Computed values

| Formula | expt. | Method | Remark | Result |
|---|---|---|---|---|
| Ga0.8125In0.1875P/GaP0.4375As0.5625 (substrate: GaP(001)) | - | HSE06 + SOC | - | CBO (GaP0.4375As0.5625 − Ga0.8125In0.1875P) 0.038 eV; VBO (Ga0.8125In0.1875P − GaP0.4375As0.5625) -0.349 eV; calculated band gap Eg of Ga0.8125In0.1875P 2.075 eV; calculated band gap Eg of GaP0.4375As0.5625 1.764 eV |
| Ca0.5Ba0.5ZrO3/BaZrO3 (substrate: Ca0.5Ba0.5ZrO3(001)) | - | a dielectric-dependent hybrid + SOC | this method failed a lab check: barrier for electrons | CBO (BaZrO3 − Ca0.5Ba0.5ZrO3) -0.175 eV |
| AgTa0.25Nb0.75O3/K0.5Na0.5NbO3 on K0.5Na0.5NbO3(001) | - | a dielectric-dependent hybrid + SOC | this method failed a lab check: barrier for electrons | CBO (K0.5Na0.5NbO3 − AgTa0.25Nb0.75O3) -0.026 eV |
| GaSb0.8125P0.1875/CdSe0.5625S0.4375 (substrate: CdSe0.5625S0.4375(110)) | - | HSE06 + SOC | this method failed a lab check: barrier for electrons | CBO (CdSe0.5625S0.4375 − GaSb0.8125P0.1875) -0.590 eV |
| ZnS0.4375Te0.5625/Hg0.6875Mg0.3125S0.9375Se0.0625 on InP(110) | - | HSE06 + SOC | - | CBO (Hg0.6875Mg0.3125S0.9375Se0.0625 − ZnS0.4375Te0.5625) -1.233 eV; VBO (ZnS0.4375Te0.5625 − Hg0.6875Mg0.3125S0.9375Se0.0625) 0.689 eV; calculated band gap Eg of ZnS0.4375Te0.5625 1.800 eV; calculated band gap Eg of Hg0.6875Mg0.3125S0.9375Se0.0625 1.257 eV |
| Ba0.5Sr0.5Zr0.75Ti0.25O3/PbSn0.5Zr0.5O3 (substrate: Ba0.5Sr0.5Zr0.75Ti0.25O3(001)) | - | a dielectric-dependent hybrid + SOC | this method failed a lab check: barrier for electrons | CBO (PbSn0.5Zr0.5O3 − Ba0.5Sr0.5Zr0.75Ti0.25O3) -0.033 eV |
| In0.125Al0.6875Ga0.1875As/InP (substrate: InP(001)) | - | HSE06 + SOC | - | CBO (InP − In0.125Al0.6875Ga0.1875As) -0.499 eV; VBO (In0.125Al0.6875Ga0.1875As − InP) 0.218 eV; calculated band gap Eg of In0.125Al0.6875Ga0.1875As 1.665 eV; calculated band gap Eg of InP 1.384 eV |
| SrZrO3/BaSn0.25Hf0.75O3 (substrate: BaSn0.25Hf0.75O3(001)) | - | a dielectric-dependent hybrid + SOC | this method failed a lab check: barrier for electrons | CBO (BaSn0.25Hf0.75O3 − SrZrO3) 0.210 eV |
| Al0.5Ga0.5As0.9375Sb0.0625/In0.375Ga0.625As0.6875Sb0.3125 on InP(001) | - | HSE06 + SOC | - | CBO (In0.375Ga0.625As0.6875Sb0.3125 − Al0.5Ga0.5As0.9375Sb0.0625) -0.507 eV; VBO (Al0.5Ga0.5As0.9375Sb0.0625 − In0.375Ga0.625As0.6875Sb0.3125) -0.406 eV; calculated band gap Eg of Al0.5Ga0.5As0.9375Sb0.0625 1.348 eV; calculated band gap Eg of In0.375Ga0.625As0.6875Sb0.3125 0.435 eV |
| Ga0.375In0.625P/GaAs (substrate: GaAs(110)) | - | HSE06 + SOC | - | CBO (GaAs − Ga0.375In0.625P) -0.067 eV; VBO (Ga0.375In0.625P − GaAs) -0.390 eV; calculated band gap Eg of Ga0.375In0.625P 1.761 eV; calculated band gap Eg of GaAs 1.304 eV |
| LaScO3/KSb0.25Ta0.75O3 (substrate: SrHfO3(001)) | - | a dielectric-dependent hybrid + SOC | this method failed a lab check: barrier for electrons | CBO (KSb0.25Ta0.75O3 − LaScO3) -2.406 eV |
| GaAs/In0.3125Ga0.6875As0.125P0.875 (substrate: GaP0.6875Sb0.3125(001)) | - | HSE06 + SOC | - | CBO (In0.3125Ga0.6875As0.125P0.875 − GaAs) 0.193 eV; VBO (GaAs − In0.3125Ga0.6875As0.125P0.875) 0.353 eV; calculated band gap Eg of GaAs 1.309 eV; calculated band gap Eg of In0.3125Ga0.6875As0.125P0.875 1.855 eV |
| ZnS0.4375Se0.3125Te0.25/ZnSe (substrate: ZnSe(001)) | - | HSE06 + SOC | - | CBO (ZnSe − ZnS0.4375Se0.3125Te0.25) -0.090 eV; VBO (ZnS0.4375Se0.3125Te0.25 − ZnSe) 0.238 eV; calculated band gap Eg of ZnS0.4375Se0.3125Te0.25 2.176 eV; calculated band gap Eg of ZnSe 2.323 eV |
| Ga0.625In0.375As/In0.5625Al0.4375As0.4375P0.5625 (substrate: GaAs0.5625Sb0.4375(110)) | - | HSE06 + SOC | - | CBO (In0.5625Al0.4375As0.4375P0.5625 − Ga0.625In0.375As) 0.583 eV; VBO (Ga0.625In0.375As − In0.5625Al0.4375As0.4375P0.5625) 0.443 eV; calculated band gap Eg of Ga0.625In0.375As 0.665 eV; calculated band gap Eg of In0.5625Al0.4375As0.4375P0.5625 1.690 eV |
| In0.75Al0.25Sb/In0.4375Al0.5625Sb on In0.6875Al0.3125Sb(110) | - | HSE06 + SOC | - | CBO (In0.4375Al0.5625Sb − In0.75Al0.25Sb) 0.219 eV; VBO (In0.75Al0.25Sb − In0.4375Al0.5625Sb) 0.120 eV; calculated band gap Eg of In0.75Al0.25Sb 0.548 eV; calculated band gap Eg of In0.4375Al0.5625Sb 0.887 eV |
| Ag0.5K0.5TaO3/CaZrO3 (substrate: SrTiO3(001)) | - | a dielectric-dependent hybrid + SOC | this method failed a lab check: barrier for electrons | CBO (CaZrO3 − Ag0.5K0.5TaO3) 2.098 eV |
| InAs/Ga0.875Al0.125Sb (substrate: GaSb(001)) | - | HSE06 + SOC | - | CBO (Ga0.875Al0.125Sb − InAs) 0.971 eV; VBO (InAs − Ga0.875Al0.125Sb) -0.517 eV; calculated band gap Eg of InAs 0.263 eV; calculated band gap Eg of Ga0.875Al0.125Sb 0.716 eV |
| GaAs/In0.625Al0.375As0.1875P0.8125 (substrate: GaAs(001)) | - | HSE06 + SOC | - | CBO (In0.625Al0.375As0.1875P0.8125 − GaAs) 0.285 eV; VBO (GaAs − In0.625Al0.375As0.1875P0.8125) 0.452 eV; calculated band gap Eg of GaAs 1.304 eV; calculated band gap Eg of In0.625Al0.375As0.1875P0.8125 2.042 eV |
| Ge0.5Si0.5/Si (substrate: Si0.96875Sn0.03125(110)) | the interface of Si with Si0.5Ge0.5: conduction band offset = 30 meV (Si0.5Ge0.5's edge is the higher, film, strained, on unstrained Si (y = 0), error 60 meV, in situ x-ray photoemission), valence band offset = 240 meV (Si0.5Ge0.5's edge is the higher, film, strained, on Si0.75Ge0.25 buffer, error 60 meV, in situ x-ray photoemission) | HSE06 + SOC | - | CBO (Si − Ge0.5Si0.5) -0.186 eV; VBO (Ge0.5Si0.5 − Si) 0.463 eV; calculated band gap Eg of Ge0.5Si0.5 0.804 eV; calculated band gap Eg of Si 1.081 eV |
| β-AlGaO3/β-AlGa0.75In0.25O3 (substrate: β-AlGaO3(010)) | - | a dielectric-dependent hybrid + SOC | - | CBO (β-AlGa0.75In0.25O3 − β-AlGaO3) -0.544 eV; calculated band gap Eg of β-AlGaO3 6.405 eV; calculated band gap Eg of β-AlGa0.75In0.25O3 5.922 eV |
| InSb/Al0.375In0.625Sb (substrate: InSb(001)) | - | HSE06 + SOC | - | CBO (Al0.375In0.625Sb − InSb) 0.378 eV; VBO (InSb − Al0.375In0.625Sb) 0.073 eV; calculated band gap Eg of InSb 0.077 eV; calculated band gap Eg of Al0.375In0.625Sb 0.528 eV |
| Al0.8125Ga0.1875Sb/GaSb on GaSb(110) | - | HSE06 + SOC | - | CBO (GaSb − Al0.8125Ga0.1875Sb) -0.426 eV; VBO (Al0.8125Ga0.1875Sb − GaSb) -0.340 eV; calculated band gap Eg of Al0.8125Ga0.1875Sb 1.359 eV; calculated band gap Eg of GaSb 0.593 eV |
| β-Al0.25In0.25Ga1.5O3/β-Al1.25In0.5Ga0.25O3 (substrate: β-Ga2O3(−201)) | - | a dielectric-dependent hybrid + SOC | - | CBO (β-Al1.25In0.5Ga0.25O3 − β-Al0.25In0.25Ga1.5O3) 0.523 eV; calculated band gap Eg of β-Al0.25In0.25Ga1.5O3 5.051 eV; calculated band gap Eg of β-Al1.25In0.5Ga0.25O3 5.586 eV |
| InAs0.8125P0.1875/GaAs0.25Sb0.75 on GaAs0.25Sb0.75(001) | - | HSE06 + SOC | - | CBO (GaAs0.25Sb0.75 − InAs0.8125P0.1875) 0.592 eV; VBO (InAs0.8125P0.1875 − GaAs0.25Sb0.75) -0.517 eV; calculated band gap Eg of InAs0.8125P0.1875 0.495 eV; calculated band gap Eg of GaAs0.25Sb0.75 0.570 eV |
| LaGaO3/KNbO3 on SrTiO3(001) | - | a dielectric-dependent hybrid + SOC | this method failed a lab check: barrier for electrons | CBO (KNbO3 − LaGaO3) -2.733 eV |
| β-Al1.25In0.25Ga0.5O3/β-Ga1.75In0.25O3 (substrate: β-AlIn0.25Ga0.75O3(−201)) | - | a dielectric-dependent hybrid + SOC | - | CBO (β-Ga1.75In0.25O3 − β-Al1.25In0.25Ga0.5O3) -0.797 eV; calculated band gap Eg of β-Al1.25In0.25Ga0.5O3 5.983 eV; calculated band gap Eg of β-Ga1.75In0.25O3 4.899 eV |
| GaAs/Ga0.5625In0.4375P (substrate: Al0.25Ga0.75As(001)) | - | HSE06 + SOC | - | CBO (Ga0.5625In0.4375P − GaAs) 0.192 eV; VBO (GaAs − Ga0.5625In0.4375P) 0.459 eV; calculated band gap Eg of GaAs 1.295 eV; calculated band gap Eg of Ga0.5625In0.4375P 1.945 eV |
| AlP0.5625As0.4375/GaP0.6875As0.3125 (substrate: GaP(001)) | - | HSE06 + SOC | - | CBO (GaP0.6875As0.3125 − AlP0.5625As0.4375) 0.572 eV; VBO (AlP0.5625As0.4375 − GaP0.6875As0.3125) -0.506 eV; calculated band gap Eg of AlP0.5625As0.4375 1.872 eV; calculated band gap Eg of GaP0.6875As0.3125 1.939 eV |
| In0.125Al0.875As0.75P0.25/In0.3125Al0.5625Ga0.125As (substrate: GaAs(001)) | - | HSE06 + SOC | - | CBO (In0.3125Al0.5625Ga0.125As − In0.125Al0.875As0.75P0.25) 0.121 eV; VBO (In0.125Al0.875As0.75P0.25 − In0.3125Al0.5625Ga0.125As) -0.361 eV; calculated band gap Eg of In0.125Al0.875As0.75P0.25 1.963 eV; calculated band gap Eg of In0.3125Al0.5625Ga0.125As 1.723 eV |
| Zn0.6875Mg0.3125Se0.0625Te0.9375/Hg0.1875Mg0.8125Se0.875Te0.125 (substrate: GaSb(110)) | - | HSE06 + SOC | - | CBO (Hg0.1875Mg0.8125Se0.875Te0.125 − Zn0.6875Mg0.3125Se0.0625Te0.9375) -0.986 eV; VBO (Zn0.6875Mg0.3125Se0.0625Te0.9375 − Hg0.1875Mg0.8125Se0.875Te0.125) 0.899 eV; calculated band gap Eg of Zn0.6875Mg0.3125Se0.0625Te0.9375 2.211 eV; calculated band gap Eg of Hg0.1875Mg0.8125Se0.875Te0.125 2.124 eV |
| In0.9375Al0.0625As/InP on InAs(001) | - | HSE06 + SOC | - | CBO (InP − In0.9375Al0.0625As) 0.388 eV; VBO (In0.9375Al0.0625As − InP) 0.226 eV; calculated band gap Eg of In0.9375Al0.0625As 0.394 eV; calculated band gap Eg of InP 1.008 eV |
| InAs/InAs0.625P0.1875Sb0.1875 (substrate: InAs(110)) | - | HSE06 + SOC | - | CBO (InAs0.625P0.1875Sb0.1875 − InAs) 0.138 eV; VBO (InAs − InAs0.625P0.1875Sb0.1875) -0.157 eV; calculated band gap Eg of InAs 0.300 eV; calculated band gap Eg of InAs0.625P0.1875Sb0.1875 0.281 eV |